Computed values

boron substituted for germanium or silicon at the interface of Si0.5Ge0.5 grown on Si(001), 1.69×10¹⁴ per cm²
functional: HSE
remark: the alloy is an ordered stand-in
total energy with the impurity replacing Si in the interior of Si minus that with it at the main interface site: 0.19 eV
total energy with the impurity replacing Si in the first atomic layer of Si0.5Ge0.5 minus that with it at the main interface site: 0.00 eV
energy change on moving the impurity from the main interface site to the Si site in the second atomic layer of Si0.5Ge0.5: 0.01 eV
energy difference ΔE (Si site in the bulk-like region of Si0.5Ge0.5 minus main interfacial site): -0.07 eV

F as an interstitial at the interface of In0.5Al0.5As on InP(001), 1.43×10¹⁴ per cm²
functional: r²SCAN
ΔE (interstitial in InP interior minus main interface site): 0.59 eV
energy difference, interfacial interstitial minus principal interface site: 0.00 eV
ΔE (interstitial in In0.5Al0.5As interior minus main interface site): 0.00 eV

NiSi(001) contact to Si(001) with indium substituted for silicon at the interface, 1.12×10¹⁴ per cm²
functional: r²SCAN
remark: the contact is strongly strained; an idealized interface; this method failed its lab check
energy difference ΔE (Si site in the bulk-like region of NiSi minus main interfacial site): 1.00 eV

Al on the shared Ge/Si sublattice at the interface of C49-TiSi2(010) with Si0.5Ge0.5(001), 1.62×10¹⁴ per cm²
functional: HSE
remark: a nearly equal site gives another shift; an idealized interface; the same calculation in r2SCAN failed its lab check
energy difference ΔE (Si site in the bulk-like region of Si0.5Ge0.5 minus main interfacial site): 1.07 eV
energy relative to the main interface site (Si site, third atomic layer of Si0.5Ge0.5): 0.53 eV
total energy with the impurity replacing Si in the first atomic layer of Si0.5Ge0.5 minus that with it at the main interface site: 0.03 eV
total energy with the impurity replacing Ge in the first atomic layer of Si0.5Ge0.5 minus that with it at the main interface site: 0.00 eV
relative energy of a dopant substituting for Si in bulk C49-TiSi2 (main interface site = 0): 0.28 eV

bismuth substituted for germanium or silicon at the interface of Si0.75Ge0.25 grown on Si(110), 1.19×10¹⁴ per cm²
functional: r²SCAN
remark: the alloy is an ordered stand-in
total energy with the impurity replacing Si in the interior of Si minus that with it at the main interface site: 0.02 eV
ΔE vs. main interface site (Si site, atomic layer 5 of Si): 0.02 eV
energy difference ΔE (substitutional site in the 3rd Si atomic plane minus main interfacial site): 0.01 eV
solute energy relative to the main interface site (Si site, second atomic layer on the Si side): 0.02 eV
energy on the substitutional site in the first atomic layer of Si relative to the main interface site: 0.01 eV
energy change on moving the impurity from the main interface site to the Ge site in the second atomic layer of Si0.75Ge0.25: 0.00 eV

Ni_i at the SiO2/Si(001) interface (graded interface model), 1.69×10¹⁴ per cm²
functional: r²SCAN
remark: energies inside the insulator are largely the cost of charging the slab; an idealized interface; this method failed its lab check
relative energy of an interstitial in bulk silicon (main interface site as zero): 0.18 eV
energy difference, interfacial interstitial minus principal interface site: 0.00 eV
ΔE (interstitial in SiO2 interior minus main interface site): 3.42 eV
energy difference ΔE (O site in the bulk-like region of SiO2 minus main interfacial site): 2.19 eV

Fe in place of Ga or In at the interface of In0.25Ga0.75N on GaN(0001), 2.85×10¹⁴ per cm²
functional: r²SCAN
remark: a nearly equal site gives another shift
energy difference ΔE (Ga site in the bulk-like region of GaN minus main interfacial site): 0.07 eV
E(Ga site, 5th atomic layer of GaN) − E(main interface site): 0.07 eV
energy relative to the main interface site (Ga site, third atomic layer of GaN): 0.06 eV
total energy with the impurity replacing Ga in the first atomic layer of GaN minus that with it at the main interface site: 0.05 eV
energy change on moving the impurity from the main interface site to the In site in the second atomic layer of In0.25Ga0.75N: 0.06 eV
energy change on moving the impurity from the main interface site to the Ga site in the second atomic layer of In0.25Ga0.75N: 0.00 eV

Al in place of Ge or Si at the interface of Si0.5Ge0.5 on Si(111), 1.95×10¹⁴ per cm²
functional: r²SCAN
remark: the alloy is an ordered stand-in
energy change on moving the impurity from the main interface site to the Si site in the second atomic layer of Si0.5Ge0.5: 0.00 eV
energy difference ΔE (Ge site in the bulk-like region of Si0.5Ge0.5 minus main interfacial site): -0.02 eV
energy difference ΔE (Si site in the bulk-like region of Si0.5Ge0.5 minus main interfacial site): -0.05 eV

substitutional Al impurity (Ge or Si site) at the SiO2/Si0.5Ge0.5(001) interface, 1.62×10¹⁴ per cm²
functional: HSE
remark: energies inside the insulator are largely the cost of charging the slab; an idealized interface; this method failed its lab check
energy difference ΔE (Si site in the bulk-like region of Si0.5Ge0.5 minus main interfacial site): 0.93 eV
total energy with the impurity replacing Si in the first atomic layer of Si0.5Ge0.5 minus that with it at the main interface site: 0.00 eV

NiSi2(001) contact to Si(001) with gallium substituted for silicon at the interface, 1.69×10¹⁴ per cm²
functional: r²SCAN
remark: an idealized interface; this method failed its lab check
energy difference ΔE (Si site in the bulk-like region of NiSi2 minus main interfacial site): -0.22 eV

Hf_Ni substitutional defect at the interface between NiSi(100) and Si(111), 1.3×10¹⁴ per cm²
functional: r²SCAN
remark: another sort of site lies lower; the contact is strongly strained; an idealized interface; this method failed its lab check
total energy with the impurity replacing Si in the interior of Si minus that with it at the main interface site: 2.63 eV
relative energy of an interstitial in bulk silicon (main interface site as zero): 2.61 eV
total energy with the impurity replacing Ni in the first atomic layer of NiSi minus that with it at the main interface site: 0.37 eV
energy change on moving the impurity from the main interface site to the Si site in the second atomic layer of NiSi: -0.60 eV
E(Ni site, 4th atomic layer of NiSi) − E(main interface site): 0.00 eV
energy difference ΔE (Ni site in the bulk-like region of NiSi minus main interfacial site): 1.06 eV

carbon replacing germanium or silicon at the interface of Si0.5Ge0.5 grown on (001)-oriented germanium, 1.55×10¹⁴ per cm²
functional: r²SCAN
remark: the alloy is an ordered stand-in
energy change on moving the impurity from the main interface site to the Si site in the second atomic layer of Si0.5Ge0.5: 0.00 eV
energy difference ΔE (Ge site in the bulk-like region of Si0.5Ge0.5 minus main interfacial site): 0.06 eV
energy difference ΔE (Si site in the bulk-like region of Si0.5Ge0.5 minus main interfacial site): 0.06 eV